Computed values

crystal, case, method, remark, reaction energy per molecule relative to the uncoated surface and gas-phase molecules (negative = favorable) [eV]
bare rutile TiO2(110), "ordered monolayer of the phosphonic acid C11H25O4P (R-PO(OH)2 → RPO3H* + H*, R = 11-hydroxyundecyl, H* on a surface anion), 5.23 molecules per nm², 2 per cell", BEEF-vdW on rev-vdW-DF2 geometries, "not checked against measurements; sensitive to the slab's thickness; not every molecule is bonded to the surface; protons moved, so the layer isn't quite the equation's product", -2.11